We ran r²SCAN+D3(BJ) on monoclinic C6H4Br2O2S in No. 7 (ε_biax = -2% in the (001) plane) and found that its maximum first-shell S–neighbour separation r_max is 1.725 Å and its strain perpendicular to the (001) plane is 0.962 %.
We ran HSE06+D3 on orthorhombic HfS3 in No. 63 (ε_biax = -1% in the (010) plane) and found that its maximum first-shell S–neighbour separation r_max is 2.673 Å and its strain perpendicular to the (010) plane is 0.432 %.
When orthorhombic TaNb2MoS8 in No. 25 (ε_[100] = +1%, uniaxial) is calculated with r²SCAN+D3(BJ), the maximum first-shell S–neighbour separation r_max is 2.475 Å and the average Poisson strain is -0.185 %.
When bismuthinite (Bi2S3) in Pnma (+1.5% biaxial strain in the (100) plane) is calculated with r²SCAN+D3(BJ), the maximum first-shell S–neighbour separation r_max is 3.093 Å and the strain perpendicular to the (100) plane is -1.323 %.
When monoclinic K4Ag3AuZr2S8 in No. 5 (ε_[001] = -0.8%, uniaxial) is calculated with DFT (PBEsol), the maximum first-shell S–neighbour separation r_max is 2.550 Å and the average Poisson strain is 0.189 %.
We ran r2SCAN meta-GGA on orthorhombic LaSO in No. 64 (ε_biax = -3.6% in the (010) plane) and found that its maximum first-shell S–neighbour separation r_max is 2.078 Å and its strain perpendicular to the (010) plane is 2.779 %.
When monoclinic ScInCS in No. 10 (ε_[001] = +1.5%, uniaxial) is calculated with r2SCAN meta-GGA, the maximum first-shell S–neighbour separation r_max is 2.841 Å and the average Poisson strain is -0.384 %.
When Cu4ZnCdSi2S4Se4 in P1 (+0.5% uniaxial strain along [010]) is calculated with r2SCAN meta-GGA, the maximum first-shell S–neighbour separation r_max is 2.542 Å and the average Poisson strain is -0.147 %.
When Zr4Te5S in C2/m (+1.5% biaxial strain in the (010) plane) is calculated with r2SCAN meta-GGA, the maximum first-shell S–neighbour separation r_max is 2.599 Å and the strain perpendicular to the (010) plane is -0.656 %.
When MgCdHg4S6 in Cm (+0.8% uniaxial strain along [100]) is calculated with HSE06 hybrid DFT, the maximum first-shell S–neighbour separation r_max is 2.578 Å and the average Poisson strain is -0.281 %.
We ran HSE06 hybrid DFT on monoclinic Rb2SrSn2S4 in No. 12 (ε_biax = +2% in the (001) plane) and found that its maximum first-shell S–neighbour separation r_max is 3.293 Å and its strain perpendicular to the (001) plane is -0.885 %.
When triclinic SrAg2GeS2Se2 in No. 1 is calculated with r2SCAN meta-GGA (remark: doubtful: the result may have an error that comes from the set-up or the analysis), the maximum first-shell S–neighbour separation r_max is 2.794 Å.
When monoclinic PdNb2S6 in No. 12 (2 GPa) is calculated with r²SCAN+D3(BJ), the maximum first-shell S–neighbour separation r_max is 2.596 Å and the change in cell volume is -4.296 %.
We ran HSE06 hybrid DFT on monoclinic Ag4SnSiS6 in No. 8 ([100]–[010] shear strain: +4.5%) (remark: doubtful: the result may have an error that comes from the set-up or the analysis) and found that its maximum first-shell S–neighbour separation r_max is 2.616 Å.
We ran r²SCAN+D3(BJ) on triclinic C5H4N2O3S2 in No. 2 (ε_biax = -3.6% in the (001) plane) and found that its maximum first-shell S–neighbour separation r_max is 1.755 Å.
When Sr6TeS4Se in C2/m (at 0.5 GPa) is calculated with HSE06 hybrid DFT, the maximum first-shell S–neighbour separation r_max is 3.123 Å and the change in cell volume is -1.053 %.
We ran HSE06+D3 on monoclinic C10H8N2S2 in No. 14 (1.5 GPa) and found that its maximum first-shell S–neighbour separation r_max is 1.734 Å and its change in cell volume is -9.650 %.
When monoclinic Ga2SeS in No. 8 (ε_[100] = -1%, uniaxial) is calculated with HSE06+D3, the maximum first-shell S–neighbour separation r_max is 2.370 Å and the average Poisson strain is 0.872 %.
We ran r2SCAN meta-GGA on monoclinic Zr3In2S6 in No. 12 (ε_biax = -1.5% in the (010) plane) and found that its maximum first-shell S–neighbour separation r_max is 2.603 Å and its strain perpendicular to the (010) plane is 0.609 %.
When orthorhombic SO2 in No. 41 (0.5 GPa) is calculated with HSE06+D3, the maximum first-shell S–neighbour separation r_max is 1.423 Å and the change in cell volume is -5.857 %.
When triclinic C10H6S2 in No. 2 (1.5 GPa) is calculated with HSE06+D3, the maximum first-shell S–neighbour separation r_max is 1.725 Å and the change in cell volume is -10.12 %.
We ran HSE06 hybrid DFT on orthorhombic MgZnS2 in No. 26 (ε_[010] = -3.6%, uniaxial) and found that its maximum first-shell S–neighbour separation r_max is 2.445 Å and its average Poisson strain is 1.206 %.
We ran HSE06 hybrid DFT on monoclinic Pb8S5SeTe2 in No. 10 (ε_[001] = +3%, uniaxial) and found that its maximum first-shell S–neighbour separation r_max is 3.097 Å and its average Poisson strain is -0.928 %.
We ran r²SCAN+D3(BJ) on monoclinic C6Cl2N2S4 in No. 14 (6 GPa) and found that its maximum first-shell S–neighbour separation r_max is 1.718 Å and its change in cell volume is -18.59 %.
We ran r²SCAN+D3(BJ) on monoclinic WTiSSe3 in No. 12 (2 GPa) and found that its maximum first-shell S–neighbour separation r_max is 2.485 Å and its change in cell volume is -4.075 %.
We ran r2SCAN meta-GGA on monoclinic TaWS5 in No. 15 (3 GPa) and found that its maximum first-shell S–neighbour separation r_max is 2.954 Å and its change in cell volume is -3.068 %.
When orthorhombic CS2 in No. 64 (4 GPa) is calculated with HSE06+D3, the maximum first-shell S–neighbour separation r_max is 1.538 Å and the change in cell volume is -30.63 %.
When monoclinic Tl4SSe in No. 12 (ε_biax = -1.6% in the (010) plane) is calculated with r²SCAN+rVV10, the maximum first-shell S–neighbour separation r_max is 2.951 Å.
When monoclinic HfTiS3Se in No. 6 (ε_biax = +0.5% in the (100) plane) is calculated with HSE06+D3, the maximum first-shell S–neighbour separation r_max is 2.522 Å and the strain perpendicular to the (100) plane is -0.184 %.
When orthorhombic In2GeS in No. 31 (3 GPa) is calculated with r2SCAN meta-GGA, the maximum first-shell S–neighbour separation r_max is 2.643 Å and the change in cell volume is -5.525 %.
When monoclinic Hf2NbS5Te in No. 8 (ε_[100] = -1.5%, uniaxial) is calculated with r²SCAN+D3(BJ), the maximum first-shell S–neighbour separation r_max is 2.543 Å and the average Poisson strain is 0.258 %.
We ran r2SCAN meta-GGA on monoclinic Ag2HgSnSTe3 in No. 8 (ε_biax = +1.6% in the (010) plane) (remark: doubtful) and found that its maximum first-shell S–neighbour separation r_max is 2.885 Å.